Calculated properties

| Compound | Space group | System | Theory | Remark | Result |
|---|---|---|---|---|---|
| AlN | - | oxygen–oxygen complex (ON–ON), charge +1, spin 1/2, about Cs symmetry, nucleus: Al with 3 N at 1.85 to 1.88 Å and 1 O at 1.87 Å, 3.21 Å from the atom with the most spin, mean of 2 alike | PBEsol on HSE06 geometries | this charge is never the stable one | ²⁷Al C$_Q$ 10.2 MHz; atomic spin population (Voronoi partitioning) 0.012 electrons |
| CH3OH adsorbed on Ru(10-15) precovered with 1.8 (EtCp) per nm² | - | 1.69 nm² cell | rev-vdW-DF2 | this method missed its lab check on clean surfaces; the clean surface's cell may differ in width | weakening of adsorption relative to the clean surface (positive if weaker) 0.25 eV |
| GeSe$_2$ (amorphous) | - | reaction Se-Se + HBr → Se-Br + H-Se of one molecule with one Se-Se bond, at one 2.36 Å bond picked as typical, with the attacked Se bonded to 1 Ge and 1 Se, and the leaving Se to 1 Se and 1 Ge at an angle of 101° to the bond | r2SCAN+rVV10 | a learned potential made the glass; other bonds change too | ΔZPE‡ relative to the separated gas molecule and glass host 0.02 eV |
| adsorbed CH$_2$C(CH$_2$)NH$_2$ on the Al/Cu-terminated (001) facet of the η2 phase of CuAl (lattice parameters a > c > b) | - | - | optB88-vdW//rev-vdW-DF2 | the same calculation in rev-vdW-DF2 missed its lab check | formation energy relative to CH$_4$(g), NH$_3$(g) and H$_2$(g) 1.63 eV |
| orthorhombic (Pca2_1) Hf$_{0.5}$Zr$_{0.5}$O$_2$(001) ferroelectric capacitor with Ta-terminated TaN(111) electrodes at zero bias | - | cation-ordered alloy, 8 cation planes thick, rocksalt TaN coherently strained to the film, sharp interfaces, no domain walls, P with respect to cubic fluorite, oxygen excess of 1/2 per outermost cation at the upper interface, P toward that interface | RPBE on r2SCAN+rVV10 geometries | not checked against measurements; an electrode reconstructed; an electrode reconstructed in the reference capacitor | top-interface CBO shift from the stoichiometric-interface value -0.68 eV |
| Os | P6$_3$/mmc | La_Os at the (0001) I2 stacking fault | r2SCAN | this method missed its lab check | change in fault energy per 1% of sites, estimated for a dilute random solid solution -91.5 mJ/m² |
| a-InGaZnO (In:Ga:Zn = 5:1:6) | - | O atom (bonded to 3 In and 1 Ga; to 3 In without the defect; 2.64 Å from the defect) at an O vacancy holding one H (charge -1; as H on metal; the missing O was bonded to 3 In and 1 Ga; nearest metals In at 2.2 Å, In at 2.6 Å, Ga at 2.7 Å, In at 2.8 Å and In at 3.3 Å) | LAK on r2SCAN geometries | such values missed their lab check; a learned potential made the glass; it may ionize in a larger cell; metals trap two of the electrons, and in HSE06 such forms are almost never as stable as charge +1 | C_Q(¹⁷O) 2.45 MHz |
| hexagonal GaN (P63mc) with F substituting for 6.25% of the N atoms (2.7×10²¹ cm⁻³) | - | dopants neutral and periodically arranged, cell fixed at undoped r2SCAN, Wyckoff site symmetry m, no SOC | HSE06 on r2SCAN geometries | not checked against measurements; another form is close in energy, and other methods may prefer it | calculated lowest unoccupied minus highest occupied band energy in the doped supercell over the k-point set 1.775 eV |
| P-for-W substitution in a freestanding 2H-phase WSe$_2$ monolayer | - | - | rev-vdW-DF2 | a lower bound, as the guest's own compounds aren't counted; not checked against measurements | formation energy in the neutral charge state in the W-rich limit, with P referenced to black P 4.03 eV; formation energy in the neutral charge state in the Se-rich limit, with P referenced to black P 2.55 eV |
| MgO | - | lithium–hydrogen complex (Li$_{Mg}$–H$_{i}$), charge 0, atom: Li with 1 H at 1.74 Å and 5 O at 1.85 to 2.31 Å, part of the defect | HSE06 ΔSCF on r2SCAN geometries | such values missed their lab check, which had only other elements | ΔE$_B$(Li 1s) relative to Li_Mg (q = -1) 0.54 eV |
| a-In$_2$O$_3$ | - | O atom (bonded to 4 In at 2.12 to 2.25 Å), non-defective cell, melt-quench realization 6 | HSE06 on r2SCAN geometries | such values missed their lab check; a learned potential made the glass | C_Q(¹⁷O) -2.41 MHz |
| hydroxylated anatase TiO$_2$(001) slab with 4.7 terminally bound OH per nm² of surface | - | surface O atom (bonded to H and Ti, and to Zr of the adsorbate; 0.4 Å above the adsorbate-free surface's top heavy atom) beside intact adsorbed ZrCl4, adsorbate coverage of 0.78 per nm² | r2SCAN on r2SCAN+rVV10 geometries | the real surface's full reconstruction is left out | O Bader charge (ground state) -1.27 e; Bader charge on core-ionised O, counting the hole's positive charge -0.80 e |